Computed values

Within r²SCAN, the (001) tetragonal NiPt6Al surface (P4/mmm) is found to have an E_surf of 1.8 J m-2. Within r2SCAN+rVV10, the (102) orthorhombic BaSb2Te4 surface (Pnma) (remark: perhaps lowered by a distortion) is found to have an E_surf of 0.4 J m-2. the (100) cubic Ni3GeN surface (Pm-3m) (no spin) was studied in r²SCAN, where its E_surf equals 0.7 J m-2. Within r²SCAN, the (101) tetragonal V6ReFe surface (I4/mmm) is found to have an E_surf of 3.0 J m-2.